DFT results

r²SCAN gives SrAl2S4 (space group Fddd, #70) a C44 of 18.2 GPa, a C55 of 22.6 GPa and a C66 of 32.0 GPa.
r²SCAN predicts that TiTa(PO4)3 (space group R3c) has a C11 of 240 GPa, a C12 of 115 GPa, a C13 of 83.4 GPa, a C33 of 78.5 GPa, a C44 of 57.7 GPa and a C14 of -12.1 GPa.
r2SCAN+rVV10 gives Sr2ScHfAs4 (space group P2/m) a C11 of 116 GPa, a C12 of 36.9 GPa, a C13 of 52.8 GPa, a C22 of 117 GPa, a C23 of 52.8 GPa and a C33 of 114 GPa.
r²SCAN predicts that Ca2Zn5Ga3 (space group Ibam, #72) has a C11 of 106 GPa, a C12 of 53.2 GPa, a C13 of 52.4 GPa, a C22 of 99.6 GPa, a C23 of 39.2 GPa and a C33 of 99.4 GPa.
r2SCAN+rVV10 gives Ba5OS4 (space group I4) a C11 of 94.0 GPa, a C12 of 27.8 GPa, a C13 of 18.4 GPa, a C33 of 91.8 GPa, a C44 of 18.6 GPa and a C66 of 28.4 GPa.
r2SCAN+rVV10 gives MnPtSe4 (space group P2/m) a C44 of 46.3 GPa, a C55 of 14.3 GPa, a C66 of 12.7 GPa, a C15 of 0.2 GPa, a C25 of 9.1 GPa and a C35 of -9.2 GPa.
r²SCAN predicts that Ca3Cu2Ge4 (space group C2/m) has a C44 of 44.4 GPa, a C55 of 49.0 GPa, a C66 of 41.2 GPa, a C15 of -14.2 GPa, a C25 of -14.5 GPa and a C35 of -21.7 GPa.
r²SCAN predicts that TbPd2Ge (space group Pnma, #62) has a C44 of 37.4 GPa, a C55 of 54.6 GPa and a C66 of 51.2 GPa.
r²SCAN gives CaYGa2Al2 (space group P-3m1) a C11 of 162 GPa, a C12 of 38.8 GPa, a C13 of 25.3 GPa, a C33 of 75.8 GPa, a C44 of 35.4 GPa and a C14 of 3.0 GPa.
r²SCAN predicts that Ba3Dy2O5Cl2 (space group I4/mmm, #139) has a C11 of 138 GPa, a C12 of 75.4 GPa, a C13 of 37.7 GPa, a C33 of 101 GPa, a C44 of 25.0 GPa and a C66 of 58.6 GPa.
r²SCAN predicts that CsK(ClO4)2 (space group R-3m, #166) has a C11 of 25.2 GPa, a C12 of 12.5 GPa, a C13 of 14.2 GPa, a C33 of 17.4 GPa, a C44 of 11.0 GPa and a C14 of 3.7 GPa.
r²SCAN gives MnGeN2 (space group Pna21, #33) a C11 of 262 GPa, a C12 of 116 GPa, a C13 of 99.5 GPa, a C22 of 274 GPa, a C23 of 115 GPa and a C33 of 308 GPa.
r²SCAN predicts that Y3Rh2Ag (space group P4/mmm) has a C11 of 136 GPa, a C12 of 84.1 GPa, a C13 of 69.6 GPa, a C33 of 137 GPa, a C44 of 33.4 GPa and a C66 of 29.7 GPa.
r²SCAN gives LaYSn (space group I4/mmm, #139) a C11 of 85.5 GPa, a C12 of 34.7 GPa, a C13 of 31.1 GPa, a C33 of 121 GPa, a C44 of 26.1 GPa and a C66 of 45.2 GPa.
r²SCAN gives Cu2AuGeS4 (space group I-42m, #121) a C11 of 104 GPa, a C12 of 75.9 GPa, a C13 of 72.2 GPa, a C33 of 101 GPa, a C44 of 33.7 GPa and a C66 of 44.4 GPa.
r2SCAN+U predicts that Rb2Co(H2P2O7)2·2H2O (space group P-1, #2) has a C24 of 3.0 GPa, a C25 of 3.5 GPa, a C26 of -3.7 GPa, a C34 of 5.3 GPa, a C35 of 4.9 GPa and a C36 of 2.0 GPa.
r²SCAN gives Y4TaN5 (space group I4, #79) a C11 of 389 GPa, a C12 of 94.9 GPa, a C13 of 78.0 GPa, a C33 of 259 GPa, a C44 of 124 GPa and a C66 of 144 GPa.
r2SCAN+rVV10 gives C7H7NO3 (space group P-1) a C24 of 1.0 GPa, a C25 of 1.2 GPa, a C26 of 3.3 GPa, a C34 of -0.7 GPa, a C35 of 0.9 GPa and a C36 of -0.7 GPa.
r²SCAN gives Ba2LuSbO6 (space group Fm-3m, #225) a C11 of 291 GPa, a C12 of 78.2 GPa and a C44 of 86.8 GPa.
r²SCAN gives GeSiON2 (space group Cm, #8) a C46 of -1.2 GPa.
r2SCAN+rVV10 predicts that C2H5KN3O4PS (space group P-1) has a C44 of 9.2 GPa, a C55 of 10.2 GPa, a C66 of 16.4 GPa, a C14 of 1.0 GPa, a C15 of 0.2 GPa and a C16 of 11.4 GPa.
r2SCAN+rVV10 predicts that C7H11N3O5 (space group P21) has a C11 of 22.8 GPa, a C12 of 10.3 GPa, a C13 of 14.1 GPa, a C22 of 20.8 GPa, a C23 of 15.8 GPa and a C33 of 43.3 GPa.
r²SCAN gives Y2Ag2Zn (space group P4/mbm) a C11 of 81.2 GPa, a C12 of 63.5 GPa, a C13 of 61.8 GPa, a C33 of 93.4 GPa, a C44 of 12.6 GPa and a C66 of 21.0 GPa.
r²SCAN gives CoPdPt3 (space group C2/m, #12) a C46 of 17.1 GPa.